Simulation summary

compound, space group, system, method, remark, result
InSe, -, "sheet, +1.2% biaxial strain in its plane", HSE06, -, ionization energy 6.4 eV
Mn, Im-3m, -, r2SCAN, not the ground state, net magnetic moment 2.5 μB/atom